Relaxed structures from a DFT study of W on Si's site at the Si core of the Frank partial of vacancy type in SiC (P63mc)

They can include metastable forms and reference structures, such as a clean host or a free molecule. Learned potentials proposed many of the starting structures, and made any amorphous part.

The defect in the dipole's cell (C360Si359W, charge +2), relaxed in r2SCAN:
720
Lattice="15.9459 -19.0004 0.0069 16.0182 19.0004 0.1043 0 0 12.3107" pbc="T T T"
Si 19.471 -8.432 0.048
C 14.19 -6.49 0.05
C 21.253 -8.987 0.053
Si 24.796 -8.023 0.068
C 19.475 -6.543 0.069
C 24.794 -6.142 0.069
Si 15.975 -5.933 0.066
Si 21.227 -5.863 0.07
C 16.019 -4.061 0.101
C 21.239 -3.993 0.086
C 10.703 -3.71 0.07
Si 17.78 -3.442 0.104
Si 12.543 -3.341 0.102
C 17.854 -1.567 0.139
Si 21.267 -0.918 0.094
C 8.99 2.876 0.116
C 19.485 3.418 0.144
Si 21.248 3.97 0.134
Si 16.029 4.061 0.147
C 10.69 5.616 0.114
Si 7.119 5.757 0.065
C 21.28 5.83 0.106
C 16.009 5.933 0.119
Si 12.46 6.387 0.116
Si 17.771 6.571 0.111
C 7.129 7.664 0.064
C 12.467 8.266 0.096
C 17.769 8.462 0.089
Si 10.66 8.696 0.086
Si 15.993 9.082 0.09
C 10.66 10.582 0.068
C 12.681 -1.512 0.184
Si 10.979 -0.869 0.244
Si 16.116 -0.935 0.153
C 16.112 0.93 0.183
C 21.205 0.903 0.23
Si 14.381 1.555 0.201
Si 19.489 1.552 0.188
C 14.289 3.414 0.158
Si 10.737 3.762 0.151
C 11.04 0.919 0.29
Si 9.233 1.05 0.395
Si 6.334 0.247 1.222
C 7.995 -3.328 1.402
C 2.632 -2.902 1.447
Si 4.458 -2.311 1.42
C 4.495 -0.356 1.351
Si 0.806 0.33 1.431
C 25.495 0.428 1.44
C 16.797 -16.748 1.473
C 18.625 -14.195 1.521
C 13.25 -14.026 1.505
Si 15.045 -13.478 1.516
Si 20.41 -13.511 1.547
C 15.047 -11.565 1.544
C 9.73 -11.114 1.521
Si 13.287 -10.826 1.537
C 7.944 -8.398 1.502
Si 11.512 -8.155 1.54
C 6.163 -5.682 1.477
Si 7.968 -5.238 1.461
C 30.918 -0.299 1.547
Si 27.341 0.579 1.514
C 6.352 2.291 1.476
Si 2.672 2.885 1.471
C 20.405 -11.582 1.573
Si 18.609 -10.992 1.562
C 18.597 -9.093 1.58
C 13.264 -8.934 1.555
C 23.924 -8.733 1.601
Si 16.827 -8.457 1.576
Si 22.118 -8.293 1.595
C 16.838 -6.568 1.602
C 22.117 -6.416 1.609
C 11.515 -6.27 1.557
Si 18.601 -5.939 1.611
Si 13.334 -5.837 1.591
Si 23.862 -5.676 1.603
C 18.634 -4.065 1.638
C 13.389 -3.985 1.637
C 23.833 -3.816 1.603
Si 15.173 -3.421 1.646
Si 20.379 -3.41 1.637
Si 9.81 -3.022 1.612
Si 25.482 -2.883 1.603
C 29.119 -2.921 1.575
W 23.977 -0.786 1.568
C 27.42 2.546 1.575
Si 29.229 3.05 1.583
Si 8.036 3.322 1.629
Si 23.886 3.76 1.584
C 8.031 5.227 1.616
C 23.937 5.61 1.598
Si 25.757 5.987 1.606
Si 9.779 6.111 1.644
Si 20.417 6.496 1.64
C 9.797 7.994 1.627
Si 7.982 8.386 1.605
C 15.122 8.429 1.633
C 20.42 8.379 1.621
Si 23.995 8.71 1.611
Si 13.329 8.953 1.63
Si 18.657 9.073 1.624
C 13.318 10.854 1.609
C 18.643 10.972 1.607
Si 11.51 11.317 1.604
Si 22.202 11.405 1.603
Si 16.86 11.634 1.605
C 11.494 13.241 1.593
C 16.844 13.557 1.586
Si 13.224 14.1 1.586
Si 18.641 14.17 1.578
Si 14.986 16.761 1.561
C 15.265 -1.555 1.692
C 20.471 -1.548 1.672
Si 13.542 -0.915 1.721
Si 18.705 -0.94 1.683
C 18.679 0.924 1.733
Si 16.944 1.563 1.722
C 11.677 3.327 1.702
C 22.108 3.3 1.671
C 16.891 3.439 1.688
Si 13.41 3.999 1.692
Si 18.637 4.055 1.681
C 13.371 5.849 1.66
C 18.641 5.928 1.653
Si 15.126 6.543 1.655
C 9.93 -1.182 1.814
C 13.561 0.928 1.751
Si 22.121 1.446 1.772
Si 11.828 1.515 1.804
C 8.76 -0.102 2.063
C 7.301 -0.572 2.579
Si 7.177 -2.528 2.896
Si 3.567 0.311 2.923
C 14.067 -16.682 3.014
Si 15.893 -16.089 3.02
Si 12.391 -13.299 3.049
Si 8.846 -7.861 3.04
C 8.83 -5.959 3.018
Si 5.312 -4.957 3.008
C 5.345 -3.007 2.968
C 1.731 -0.322 2.961
Si 24.64 1.217 2.996
C 3.594 2.242 3.002
Si 5.404 2.918 3.025
C 15.925 -14.166 3.05
Si 17.721 -13.549 3.064
C 17.721 -11.632 3.094
C 12.384 -11.389 3.072
Si 15.946 -10.966 3.088
Si 21.266 -10.877 3.12
Si 10.637 -10.578 3.062
C 15.935 -9.073 3.109
C 21.252 -8.987 3.128
C 10.599 -8.686 3.071
Si 14.176 -8.369 3.101
Si 19.47 -8.433 3.126
Si 24.796 -8.024 3.138
C 14.19 -6.49 3.127
C 19.474 -6.545 3.148
C 24.795 -6.143 3.134
Si 15.975 -5.933 3.145
Si 10.657 -5.58 3.096
Si 26.516 -5.241 3.132
C 10.703 -3.711 3.147
C 26.482 -3.282 3.126
Si 28.181 -2.313 3.11
C 28.128 -0.252 3.074
Si 30.008 0.367 3.093
C 24.71 3.046 3.102
Si 26.576 3.319 3.121
C 5.388 4.877 3.078
C 26.606 5.234 3.143
Si 7.119 5.757 3.142
Si 23.079 6.311 3.142
C 7.129 7.664 3.141
C 23.079 8.187 3.147
C 10.661 10.581 3.143
C 21.305 10.837 3.143
C 15.975 10.985 3.147
Si 14.177 11.56 3.144
Si 19.539 11.58 3.142
C 14.15 13.502 3.126
C 19.529 13.503 3.121
Si 15.934 14.19 3.122
C 15.911 16.121 3.102
Si 17.735 16.751 3.089
Si 21.225 -5.866 3.154
C 16.02 -4.061 3.179
C 21.234 -4 3.174
Si 17.781 -3.441 3.184
Si 12.542 -3.341 3.18
Si 22.962 -3.324 3.163
C 17.857 -1.567 3.221
Si 16.118 -0.936 3.232
C 8.99 2.877 3.193
C 14.291 3.413 3.235
C 19.495 3.415 3.221
Si 10.737 3.762 3.228
Si 21.257 3.962 3.212
Si 16.03 4.061 3.224
C 10.69 5.616 3.191
C 21.283 5.825 3.175
C 16.01 5.933 3.197
Si 12.46 6.387 3.194
Si 17.771 6.571 3.188
C 12.467 8.265 3.173
C 17.769 8.462 3.166
Si 10.66 8.696 3.163
Si 21.324 8.945 3.155
Si 15.993 9.082 3.167
C 12.681 -1.513 3.261
C 23.069 -1.447 3.251
Si 10.979 -0.869 3.322
Si 21.285 -0.921 3.252
C 16.116 0.929 3.262
C 21.287 0.907 3.333
Si 19.534 1.549 3.273
Si 14.384 1.554 3.28
C 11.04 0.919 3.367
Si 9.232 1.05 3.473
Si 6.334 0.246 4.3
C 4.495 -0.356 4.43
Si 7.968 -5.239 4.538
C 7.995 -3.329 4.48
C 2.632 -2.902 4.525
Si 4.458 -2.311 4.498
Si 0.806 0.328 4.513
C 25.347 0.414 4.53
C 16.797 -16.749 4.553
C 18.625 -14.196 4.599
C 13.242 -14.038 4.583
Si 15.04 -13.485 4.593
Si 20.41 -13.511 4.625
C 15.045 -11.569 4.621
C 9.733 -11.109 4.598
Si 18.609 -10.993 4.64
Si 13.287 -10.825 4.616
C 13.264 -8.934 4.633
C 7.944 -8.397 4.579
Si 11.512 -8.154 4.617
C 11.515 -6.27 4.635
C 6.163 -5.682 4.554
C 30.92 -0.302 4.632
Si 27.256 0.523 4.605
C 6.352 2.29 4.553
Si 2.672 2.885 4.55
Si 14.985 16.759 4.64
C 20.405 -11.583 4.651
C 18.597 -9.094 4.659
C 23.925 -8.735 4.677
Si 16.827 -8.458 4.655
Si 22.116 -8.302 4.674
C 16.837 -6.569 4.68
C 22.114 -6.433 4.687
Si 18.601 -5.94 4.691
Si 13.334 -5.837 4.669
Si 23.861 -5.711 4.683
C 18.631 -4.067 4.718
C 13.389 -3.985 4.714
C 23.841 -3.891 4.684
Si 15.172 -3.421 4.724
Si 20.375 -3.41 4.724
Si 9.809 -3.023 4.69
Si 25.493 -2.975 4.682
C 29.118 -2.925 4.652
Si 24.227 -1.108 4.69
C 27.387 2.515 4.655
Si 29.209 3.03 4.663
Si 8.036 3.321 4.706
Si 23.883 3.783 4.669
C 8.031 5.227 4.694
C 23.941 5.627 4.669
C 13.371 5.848 4.737
C 18.643 5.926 4.729
Si 25.76 5.995 4.686
Si 9.779 6.11 4.722
Si 15.126 6.542 4.732
Si 20.419 6.495 4.714
C 9.799 7.993 4.705
Si 7.984 8.385 4.682
C 15.123 8.428 4.71
C 20.421 8.379 4.696
Si 23.996 8.712 4.687
Si 13.33 8.951 4.708
Si 18.658 9.072 4.7
C 13.318 10.853 4.686
C 18.643 10.972 4.684
Si 11.51 11.313 4.678
Si 22.201 11.405 4.68
Si 16.86 11.633 4.682
C 11.493 13.236 4.664
C 16.844 13.556 4.664
Si 13.223 14.097 4.662
Si 18.641 14.17 4.656
C 15.264 -1.555 4.769
C 20.448 -1.55 4.775
Si 13.541 -0.915 4.798
Si 18.7 -0.939 4.77
C 13.56 0.927 4.827
C 18.694 0.926 4.807
Si 16.953 1.564 4.796
C 11.677 3.327 4.779
C 22.101 3.341 4.757
C 16.894 3.439 4.765
Si 13.41 3.998 4.769
Si 18.642 4.053 4.758
C 9.929 -1.182 4.891
Si 11.828 1.515 4.881
Si 22.184 1.497 4.92
C 8.759 -0.103 5.141
C 7.301 -0.573 5.656
C 5.345 -3.007 6.046
Si 7.176 -2.528 5.973
C 1.73 -0.323 6.041
Si 3.567 0.31 6.002
Si 24.508 1.263 5.965
C 14.055 -16.691 6.093
Si 15.885 -16.094 6.097
C 15.921 -14.171 6.128
Si 17.718 -13.552 6.142
Si 12.389 -13.3 6.127
Si 10.639 -10.576 6.14
C 10.599 -8.685 6.149
Si 8.846 -7.861 6.118
C 8.83 -5.959 6.096
Si 5.311 -4.957 6.086
C 3.594 2.241 6.08
Si 5.404 2.917 6.103
C 17.72 -11.634 6.171
C 12.386 -11.388 6.15
Si 15.944 -10.969 6.166
Si 21.266 -10.88 6.199
C 15.934 -9.074 6.187
C 21.252 -8.992 6.207
Si 14.176 -8.37 6.179
Si 19.471 -8.434 6.204
Si 24.8 -8.035 6.219
C 14.189 -6.491 6.205
C 19.476 -6.546 6.225
C 24.801 -6.164 6.218
Si 15.974 -5.933 6.222
Si 21.23 -5.867 6.23
Si 10.657 -5.581 6.174
Si 26.523 -5.26 6.217
C 21.245 -4 6.248
C 10.702 -3.711 6.225
Si 22.982 -3.321 6.224
C 26.496 -3.328 6.213
Si 28.172 -2.33 6.191
C 23.142 -1.423 6.22
C 28.098 -0.272 6.152
Si 29.987 0.358 6.171
C 24.708 3.081 6.187
Si 26.558 3.321 6.202
C 5.388 4.876 6.156
C 26.608 5.239 6.22
Si 7.12 5.757 6.22
Si 23.078 6.318 6.22
C 7.13 7.662 6.219
C 23.08 8.192 6.225
C 17.77 8.462 6.243
Si 10.663 8.692 6.241
Si 21.323 8.946 6.232
Si 15.994 9.081 6.244
C 10.665 10.574 6.221
C 21.304 10.838 6.221
C 15.976 10.984 6.225
Si 14.177 11.558 6.222
Si 19.539 11.58 6.219
C 14.149 13.5 6.204
C 19.529 13.503 6.199
Si 15.933 14.189 6.2
C 15.91 16.119 6.181
Si 17.734 16.75 6.167
C 16.018 -4.062 6.257
Si 17.778 -3.441 6.262
Si 12.541 -3.341 6.257
C 17.848 -1.567 6.3
C 12.679 -1.513 6.338
Si 16.113 -0.935 6.31
Si 21.341 -0.918 6.304
C 16.117 0.93 6.334
C 8.99 2.877 6.271
C 14.291 3.414 6.312
C 19.493 3.417 6.3
Si 10.737 3.762 6.305
Si 21.251 3.98 6.292
Si 16.031 4.06 6.3
C 10.69 5.616 6.269
C 21.28 5.839 6.256
C 16.011 5.932 6.273
Si 12.461 6.386 6.271
Si 17.772 6.57 6.265
C 12.47 8.262 6.251
Si 10.977 -0.869 6.399
C 11.039 0.919 6.444
C 21.278 0.912 6.424
Si 19.536 1.549 6.356
Si 14.384 1.555 6.354
Si 9.232 1.05 6.55
Si 6.334 0.246 7.377
C 4.496 -0.357 7.507
C 25.269 0.449 7.545
C 16.792 -16.751 7.63
C 6.163 -5.683 7.632
Si 7.967 -5.239 7.616
C 7.995 -3.329 7.557
C 2.632 -2.903 7.603
Si 4.458 -2.312 7.575
Si 0.8 0.326 7.59
C 6.352 2.29 7.631
Si 2.669 2.883 7.627
C 18.623 -14.197 7.677
C 13.239 -14.04 7.66
Si 15.037 -13.487 7.671
Si 20.409 -13.512 7.703
C 15.044 -11.571 7.699
C 20.404 -11.584 7.729
C 9.733 -11.107 7.676
Si 18.609 -10.994 7.717
Si 13.287 -10.826 7.693
C 18.597 -9.095 7.736
C 13.264 -8.934 7.711
Si 16.827 -8.458 7.732
C 7.944 -8.397 7.657
Si 11.512 -8.154 7.695
C 11.514 -6.27 7.713
Si 13.333 -5.837 7.746
C 29.116 -2.93 7.733
Si 24.221 -1.108 7.708
C 30.909 -0.305 7.708
Si 27.203 0.528 7.661
C 27.375 2.515 7.73
Si 29.199 3.026 7.739
Si 23.881 3.793 7.743
C 23.937 5.636 7.75
C 11.498 13.222 7.749
C 16.843 13.556 7.742
Si 13.222 14.093 7.742
Si 18.64 14.17 7.734
Si 14.981 16.756 7.719
C 23.926 -8.74 7.757
Si 22.118 -8.303 7.751
C 16.838 -6.569 7.758
C 22.116 -6.435 7.764
Si 18.602 -5.939 7.767
Si 23.864 -5.713 7.758
C 18.634 -4.066 7.793
C 13.387 -3.985 7.792
C 23.843 -3.893 7.756
Si 15.17 -3.421 7.801
Si 20.381 -3.409 7.791
Si 9.809 -3.023 7.768
Si 25.496 -2.975 7.753
C 15.258 -1.555 7.845
C 20.467 -1.549 7.825
Si 18.709 -0.94 7.836
Si 8.036 3.321 7.784
C 16.892 3.439 7.842
C 22.094 3.351 7.836
Si 13.41 3.998 7.846
Si 18.639 4.055 7.835
C 8.032 5.227 7.772
C 13.372 5.848 7.814
C 18.642 5.929 7.807
Si 25.759 5.997 7.762
Si 9.78 6.11 7.8
Si 15.127 6.542 7.809
Si 20.417 6.502 7.794
C 9.8 7.992 7.783
Si 7.984 8.382 7.761
C 15.125 8.427 7.787
C 20.42 8.383 7.775
Si 23.996 8.712 7.766
Si 13.332 8.949 7.785
Si 18.657 9.074 7.779
C 13.321 10.849 7.765
C 18.643 10.973 7.762
Si 11.513 11.306 7.759
Si 22.201 11.404 7.758
Si 16.86 11.633 7.76
Si 13.538 -0.914 7.875
C 13.559 0.928 7.902
C 18.682 0.924 7.881
Si 16.947 1.564 7.871
C 11.677 3.327 7.856
C 9.93 -1.182 7.969
Si 11.827 1.515 7.957
Si 22.16 1.508 8.01
C 8.76 -0.102 8.219
C 7.302 -0.573 8.734
Si 24.473 1.271 9.016
C 5.346 -3.007 9.124
Si 7.177 -2.528 9.051
C 1.73 -0.324 9.116
Si 3.567 0.31 9.078
C 14.051 -16.692 9.168
Si 15.883 -16.095 9.174
C 15.919 -14.172 9.206
Si 17.717 -13.552 9.219
Si 12.387 -13.301 9.203
C 17.72 -11.635 9.249
C 12.385 -11.389 9.228
Si 15.943 -10.969 9.243
Si 10.638 -10.577 9.218
C 10.599 -8.685 9.228
Si 8.846 -7.861 9.197
C 8.83 -5.959 9.174
Si 5.312 -4.957 9.164
C 23.13 -1.423 9.241
C 28.066 -0.27 9.22
Si 29.974 0.359 9.242
C 3.594 2.24 9.156
Si 5.404 2.917 9.18
C 5.388 4.876 9.234
Si 17.733 16.75 9.244
Si 21.266 -10.879 9.277
C 15.934 -9.075 9.264
C 21.252 -8.992 9.285
Si 14.175 -8.37 9.257
Si 19.471 -8.434 9.281
Si 24.8 -8.034 9.298
C 14.189 -6.491 9.283
C 19.476 -6.546 9.302
C 24.8 -6.162 9.298
Si 15.974 -5.933 9.299
Si 21.23 -5.868 9.304
Si 10.657 -5.581 9.252
Si 26.522 -5.26 9.294
C 16.017 -4.062 9.333
C 21.243 -4.001 9.321
C 10.702 -3.711 9.303
Si 17.778 -3.442 9.335
Si 12.542 -3.341 9.335
Si 22.979 -3.319 9.285
C 26.494 -3.33 9.288
Si 28.164 -2.328 9.266
C 8.99 2.877 9.349
C 24.703 3.084 9.262
Si 26.551 3.319 9.276
C 26.606 5.239 9.297
C 10.691 5.616 9.347
Si 7.12 5.757 9.298
C 21.278 5.842 9.336
Si 23.078 6.316 9.301
Si 12.461 6.386 9.349
Si 17.771 6.572 9.343
C 7.13 7.663 9.298
C 23.08 8.19 9.305
C 12.47 8.263 9.328
C 17.77 8.462 9.322
Si 10.663 8.693 9.32
Si 21.323 8.946 9.312
Si 15.993 9.081 9.322
C 10.665 10.575 9.302
C 21.304 10.837 9.3
C 15.975 10.984 9.303
Si 14.177 11.558 9.3
Si 19.539 11.58 9.297
C 14.148 13.5 9.285
C 19.529 13.503 9.277
Si 15.932 14.189 9.278
C 15.909 16.118 9.258
C 17.845 -1.568 9.365
C 12.68 -1.512 9.417
Si 16.111 -0.935 9.382
Si 21.331 -0.921 9.359
C 16.109 0.93 9.409
Si 19.512 1.55 9.429
Si 14.379 1.555 9.431
C 14.289 3.414 9.39
C 19.488 3.418 9.378
Si 10.737 3.762 9.383
Si 21.245 3.985 9.366
Si 16.029 4.061 9.378
C 16.01 5.933 9.352
Si 10.978 -0.869 9.477
C 11.04 0.919 9.522
C 21.243 0.906 9.493
Si 9.232 1.05 9.628
Si 6.334 0.246 10.455
C 7.995 -3.328 10.635
C 4.496 -0.356 10.584
C 25.25 0.452 10.611
C 16.795 -16.75 10.705
C 13.238 -14.041 10.738
Si 15.037 -13.487 10.749
C 7.944 -8.398 10.736
C 6.163 -5.683 10.71
Si 7.968 -5.238 10.694
C 2.632 -2.902 10.68
Si 4.458 -2.311 10.653
Si 24.217 -1.104 10.718
Si 0.804 0.328 10.662
Si 27.197 0.536 10.74
C 6.352 2.29 10.709
Si 2.671 2.884 10.704
C 18.624 -14.196 10.754
Si 20.409 -13.511 10.78
C 15.044 -11.57 10.777
C 20.405 -11.583 10.807
C 9.732 -11.111 10.753
Si 18.609 -10.993 10.794
Si 13.287 -10.826 10.771
C 18.597 -9.094 10.813
C 13.264 -8.934 10.789
C 23.925 -8.734 10.837
Si 16.827 -8.458 10.809
Si 22.116 -8.3 10.828
Si 11.512 -8.155 10.773
C 16.837 -6.569 10.835
C 22.114 -6.431 10.842
C 11.515 -6.27 10.791
Si 18.6 -5.941 10.843
Si 13.334 -5.837 10.824
Si 23.86 -5.707 10.833
C 23.84 -3.884 10.829
Si 9.81 -3.022 10.845
Si 25.49 -2.968 10.821
C 29.114 -2.924 10.81
C 30.914 -0.302 10.777
C 27.374 2.513 10.806
Si 29.2 3.026 10.816
Si 23.882 3.774 10.822
C 8.032 5.227 10.85
C 23.938 5.622 10.833
Si 25.758 5.991 10.84
Si 7.984 8.385 10.839
Si 23.996 8.711 10.845
C 13.318 10.853 10.843
C 18.643 10.972 10.84
Si 11.51 11.314 10.841
Si 22.201 11.404 10.836
Si 16.86 11.633 10.838
C 11.492 13.239 10.835
C 16.844 13.556 10.819
Si 13.221 14.098 10.821
Si 18.641 14.17 10.812
Si 14.982 16.758 10.794
C 18.629 -4.068 10.868
C 13.389 -3.985 10.869
Si 15.172 -3.421 10.878
Si 20.373 -3.414 10.86
C 15.264 -1.555 10.923
C 20.437 -1.556 10.876
Si 18.689 -0.939 10.903
Si 16.934 1.565 10.947
Si 8.036 3.321 10.862
C 11.677 3.327 10.935
C 22.091 3.345 10.909
C 16.888 3.44 10.92
Si 13.41 3.998 10.925
Si 18.635 4.057 10.912
C 13.371 5.848 10.893
C 18.64 5.929 10.886
Si 9.78 6.11 10.878
Si 15.126 6.543 10.887
Si 20.417 6.498 10.874
C 9.799 7.993 10.861
C 15.123 8.428 10.866
C 20.42 8.381 10.855
Si 13.33 8.952 10.863
Si 18.657 9.073 10.857
C 9.93 -1.182 11.047
Si 13.541 -0.914 10.953
C 13.56 0.928 10.982
C 18.661 0.925 10.954
Si 11.828 1.515 11.036
Si 22.112 1.503 11.054
C 8.76 -0.102 11.296
C 7.302 -0.572 11.812
Si 7.177 -2.528 12.129
Si 24.425 1.235 12.089
C 14.064 -16.684 12.243
Si 15.891 -16.09 12.25
Si 5.312 -4.957 12.241
C 5.346 -3.007 12.201
C 23.068 -1.424 12.209
C 1.73 -0.322 12.192
Si 3.567 0.311 12.155
C 3.594 2.241 12.234
C 15.924 -14.167 12.283
Si 17.72 -13.55 12.296
Si 12.387 -13.301 12.281
C 17.721 -11.633 12.326
C 12.384 -11.39 12.305
Si 15.945 -10.967 12.32
Si 10.637 -10.579 12.296
C 15.935 -9.073 12.341
C 10.599 -8.687 12.306
Si 14.176 -8.369 12.334
Si 8.846 -7.861 12.274
C 8.83 -5.959 12.251
Si 10.657 -5.58 12.329
Si 28.175 -2.309 12.345
C 28.112 -0.253 12.288
Si 30 0.366 12.311
Si 5.404 2.918 12.258
C 5.388 4.877 12.311
C 15.911 16.12 12.335
Si 17.734 16.751 12.321
Si 21.266 -10.877 12.355
Si 26.513 -5.238 12.379
Si 22.969 -3.312 12.353
C 26.477 -3.275 12.377
C 24.709 3.043 12.355
Si 26.56 3.31 12.355
C 26.604 5.23 12.375
Si 23.079 6.309 12.38
C 23.079 8.185 12.383
Si 21.324 8.945 12.39
C 21.305 10.837 12.377
C 15.975 10.985 12.381
Si 14.177 11.561 12.378
Si 19.539 11.58 12.375
C 14.15 13.503 12.361
C 19.529 13.503 12.354
Si 15.934 14.19 12.355
